Q: What does PBE give for the (1 0 0) face of ordered MnSi0.5Ge0.5 [P21] (13.7 Å slab)?
A: The work function φ is 4.3 eV.

Q: What does HSE06@PBE give for the (11-20) face of Na2PdC2 [P-3m1] (8.9 Å slab)?
A: The valence band maximum below the vacuum level is 4.6 eV.

Q: What does PBEsol give for a neutral O vacancy (6-fold site) in tetragonal SrTiO3 [I4/mcm] (40-atom cell, from the pure elements)?
A: The E_form is 5.3 eV.

Q: What does PET-MAD-S 1.6 (machine-learned potential) give for the neutral point defect V_C (site 1 of 3) in Hf5NbC6 [P-3m1] (48 atoms per supercell, pure elements as reference)?
A: The E_form is 1.6 eV.

Q: What does PBEsol give for a (110) film of HfSnS4 (about 8 Å thick ({100} on the underlying cubic axes), with Te for the outermost S)?
A: The mean nearest-neighbor separation is 2.476 Å, the thickness t measured between outermost atomic centres is 6.481 Å and the minimum distance d_min from a substitution site to any atom in the rest of the slab is 2.698 Å.

Q: What does r2SCAN+rVV10+SOC give for the point defect Bi_Si (site 2 of 4) in ordered Ge0.2Si0.8C [P3m1] (1/16 substitution)?
A: The theoretical largest eigenvalue gap in the neighborhood of the Fermi level is 1.496 eV and the theoretical gap between the highest occupied and lowest unoccupied levels is 0.000 eV.

Task: estimate the r2SCAN result for the (0 1 0) face of CoNiGe2 [Pmc21] (11.7 Å slab).
Answer: mean nearest-neighbor separation 2.303 Å, separation of the film's two opposite outermost atomic planes 10.43 Å and smallest interatomic separation 2.266 Å

Task: estimate the r2SCAN+D3(BJ) result for wurtzite AlN [P63mc].
Answer: bulk modulus B 214 GPa
As measured, it has a bulk modulus of 210 GPa (wurtzite, 300 K).